Computed values

At the RPBE on r²SCAN geometries level, dissolved Zr in TiSi2 (space group Cmcm) (rich limits set by the pure elements or spontaneous vacancies, ignoring other compounds) (remark: the same calculation in r2SCAN missed its lab check; this route is in doubt) shows an equilibrium activation energy for diffusion by the Ti vacancy mechanism, relative to its most stable site (Ti-rich limit) of 7.49 eV and an equilibrium Ea for Ti-vacancy-assisted diffusion from the ground-state site, Si-rich of 6.11 eV.
At the DFT (r2SCAN) level, Ga on Zr's site next to N on O's site in monoclinic ZrO2 (space group P21/c) (charge +3, at a 3-fold site of O, C1 symmetry) shows a smallest bond length r(N–O) at the defect centre of 1.299 Å and a net integrated spin magnetization of 1 μ_B.
At the PBEsol on r²SCAN geometries level, a beryllium dopant on an aluminum site (BeAl) in cubic nickel monoaluminide (space group Pm-3m) (remark: not checked against measurements) shows a heat of solution of beryllium (references: bulk Be and bulk Al) of 0.77 eV.
According to transition-state theory on rev-vdW-DF2//r²SCAN+rVV10, the reaction PH3(g) → PH2* + H* (dissociative adsorption; PH2 goes to the Al atom and H to the N atom) at two top atoms that face each other across a trough (bare Al and bare N) on pristine (10-10) facet of AlN (in-plane supercell area of 1.23 nm²) (remark: r2SCAN+rVV10 missed its lab check on barriers) has a log10 of the first-order rate constant in s⁻¹ for barrier crossing from the adsorbed state at 1100 °C of 12.4, a log10 of the first-order rate constant in s⁻¹ for barrier crossing from the adsorbed state at 1350 °C of 12.5 and a log10 of the first-order rate constant in s⁻¹ for barrier crossing from the adsorbed state at 1600 °C of 12.7.
According to B3LYP-D4/C-PCM with 12 explicit outer waters, aqueous [Ca(C6H5O2)(H2O)5]⁺ (pentagonal bipyramidal, singlet, ligand bound by 1 phenolic O and 1 phenolic OH, protonated at coordinated phenolic O; ligand, in any protonation state: catecholate) has an average Ca–O_phenol distance of 2.389 Å, a mean bond length from Ca to the ligand's phenolic OH of 2.446 Å, a Ca–water bond distance (avg.) of 2.457 Å, a number of H-bonds donated by the solute to the outer waters of 11 and a H-bond count with outer waters (solute as acceptor) of 6.
According to rev-vdW-DF2, an ordered monolayer of the phosphonic acid C6H6F9O3P (R-PO(OH)2 → RPO3H* + ½ H2, R = 1H,1H,2H,2H-perfluorohexyl) on clean Ru(0001) (packing density 3.17 molecules/nm², 2 per supercell) has a count of tail torsion angles in the gauche state of 0 per cell, an average number of bonds formed with the substrate of 3 per molecule and an avg. bond length, adsorbate O to substrate Ru of 2.27 Å.
At the RPBE//rev-vdW-DF2 level, the bond-breaking step HCHO* → HCO* + hydrogen adatom on iridium (111) with a preadsorbed CH2CHCH2 density of 2.9 nm⁻² (in-plane cell area 1.03 nm²) (remark: the saddle is mainly another motion than the bond's breaking; the clean surface's value is doubtful) shows a ΔETS relative to the clean surface (gas-phase reference for both) of 0.36 eV.
According to harmonic transition-state theory on rev-vdW-DF2, the reaction Rh(C2H4)2(Cp)* → Rh(C2H4)(Cp)* + C2H4* on Rh(111) precovered with 7.6 CO per nm² (1.57 nm² cell) (remark: this method missed its lab check on clean surfaces' barriers; any barrier to entering the layer is left out; may be too fast, as any rise to the separated fragments isn't counted) has a log₁₀ of the reaction probability per gas-surface collision at 300 °C, without blocking by the layer of -6.3.
At the r²SCAN ΔSCF level, an O atom (neighbours Zn at 1.87 Å (which has 4 O), Zn at 1.91 Å (4 O), Zn at 2.01 Å (4 O), Zn at 2.02 Å (4 O)) in a-GaZnO (Ga:Zn = 1:5) (quenched structure 6, no defects) (remark: not checked against measurements; a learned potential made the glass) shows an O 1s binding energy relative to the average for oxygen in the defect-free film of 0.15 eV.
At the LAK ΔSCF on r²SCAN geometries level, an In atom (neighbours O at 2.15, 2.15, 2.16, 2.26, 2.30 and 2.37 Å; nearest metal Ga at 3.04 Å; 3.56 Å from the defect) at interstitial H (charge +1; as a hydroxyl; nearest metals Ga at 2.4 Å, Ga at 2.4 Å, In at 2.8 Å, In at 2.9 Å and Ga at 3.0 Å) in amorphous In-Ga oxide (In:Ga = 1:1) (remark: not checked against measurements; a learned potential made the glass; includes a lasting rearrangement of the glass; without the cell's charged background, about 0.2 eV higher per unit of positive charge) shows an In 3d binding energy relative to the average for indium in the defect-free film of 0.50 eV.
According to HSE06 on r²SCAN geometries, an O atom (bonded to 3 Ga; 3.81 Å from the defect) at an O vacancy (charge +2; the missing O was bonded to 2 Ga and 1 Zn; nearest metals Zn at 2.2 Å, Ga at 2.9 Å, Ga at 3.4 Å, Ga at 3.4 Å and Zn at 3.4 Å) in a-GaZnO (Ga:Zn = 2:1) (remark: such values missed their lab check; a learned potential made the glass; includes a lasting rearrangement of the glass) has a C_Q(¹⁷O) of 5.08 MHz.
According to HSE06 (partly with r²SCAN force constants) + T-matrix and Boltzmann transport, phosphorus in an interstitial position (P_i) in aluminum arsenide (charge state -1, free-carrier scattering neglected) (remark: the same calculation in r2SCAN missed its lab check on dopants that give free carriers; the defect's scattering is probably a little low; from a small supercell, whose images affect the defect strongly) has a lattice heat conductivity for 1 × 10¹⁷ defects per cubic centimetre at 300 K of 99.6 W m-1 K-1, a lattice thermal conductivity at 300 K for a defect concentration of 1 × 10¹⁸ cm⁻³ of 95.2 W m-1 K-1, a lattice heat conductivity for 1 × 10¹⁹ defects per cubic centimeter at 300 K of 70.4 W m-1 K-1, a lattice thermal conductivity at 300 K for a defect concentration of 1 × 10²⁰ cm⁻³ of 29.0 W m-1 K-1 and a 300 K lattice thermal conductivity at a defect density of 1E21 cm-3 of 9.37 W m-1 K-1.